Cr₉CoB₆ (No. 87) was studied in r2SCAN, where its minimum B–B interatomic distance equals 1.80 Å, its first-neighbor distance r(Co–B) equals 2.14 Å and its first-neighbor distance r(Cr–B) equals 2.17 Å. AsIF₃ (No. 7) was studied in r2SCAN+rVV10, where its first-neighbor distance r(As–F) equals 1.73 Å and its minimum I–I interatomic distance equals 2.94 Å. Within r2SCAN, YBiO₂S (No. 156) is found to have a first-neighbor distance r(Y–O) of 2.28 Å, a first-neighbor distance r(Bi–O) of 2.33 Å and a first-neighbor distance r(Y–S) of 2.87 Å. TlGdP₂S₆ (No. 4) was studied in r2SCAN+rVV10, where its first-neighbor distance r(P–S) equals 1.98 Å, its first-neighbor distance r(Gd–S) equals 2.88 Å and its first-neighbor distance r(Tl–S) equals 3.12 Å. Within r2SCAN, Y₂RuZn₄ (No. 129) is found to have a minimum Zn–Zn interatomic distance of 2.50 Å, a first-neighbor distance r(Y–Ru) of 2.64 Å and a first-neighbor distance r(Y–Zn) of 2.96 Å. Within r2SCAN+U+rVV10, RbBaFe₂Cl₈ (No. 12) is found to have a first-neighbor distance r(Fe–Cl) of 2.22 Å, a first-neighbor distance r(Ba–Cl) of 3.11 Å and a first-neighbor distance r(Rb–Cl) of 3.31 Å. Within r2SCAN, GdPd₂Al₃ (No. 191) is found to have a first-neighbor distance r(Pd–Al) of 2.62 Å and a first-neighbor distance r(Gd–Pd) of 3.11 Å. Sc5Ga2Si (I4/mcm) was studied in r2SCAN, where its minimum Ga–Ga interatomic distance equals 2.62 Å, its first-neighbor distance r(Sc–Ga) equals 2.82 Å and its first-neighbor distance r(Sc–Si) equals 2.97 Å. BaP₄O₁₁ (No. 14) was studied in r2SCAN, where its first-neighbor distance r(P–O) equals 1.46 Å and its first-neighbor distance r(Ba–O) equals 2.62 Å. Within r2SCAN+rVV10, GaCl2F (Pnna) is found to have a first-neighbor distance r(Ga–F) of 1.89 Å and a first-neighbor distance r(Ga–Cl) of 2.10 Å. Within r2SCAN+rVV10, C₆H₆Br₂Cl₂CuN₄ (No. 15) is found to have a first-neighbor distance r(N–H) of 1.02 Å, a first-neighbor distance r(C–H) of 1.08 Å, a first-neighbor distance r(C–N) of 1.32 Å, a first-neighbor distance r(C–Cl) of 1.69 Å, a first-neighbor distance r(Cu–N) of 1.94 Å and a first-neighbor distance r(Cu–Br) of 2.41 Å. Within r2SCAN, FeNiGaAl (Pmmm) is found to have a first-neighbor distance r(Fe–Ga) of 2.50 Å and a first-neighbor distance r(Ni–Al) of 2.50 Å. Within r2SCAN+U, PaV₃O₆ (No. 146) is found to have a first-neighbor distance r(V–O) of 2.06 Å and a first-neighbor distance r(Pa–O) of 2.17 Å. Within r2SCAN, YPd₃Cu₈ (No. 156) is found to have a minimum Cu–Cu interatomic distance of 2.37 Å, a first-neighbor distance r(Pd–Cu) of 2.74 Å and a first-neighbor distance r(Y–Cu) of 2.86 Å. Within r2SCAN, PaCu4Al2 (I4/mmm) is found to have a minimum Cu–Cu interatomic distance of 2.46 Å, a minimum Al–Al interatomic distance of 2.54 Å and a first-neighbor distance r(Pa–Cu) of 2.77 Å. Within r2SCAN, YAu₂Zn₆ (No. 123) is found to have a first-neighbor distance r(Au–Zn) of 2.64 Å, a minimum Zn–Zn interatomic distance of 2.71 Å and a first-neighbor distance r(Y–Au) of 3.08 Å.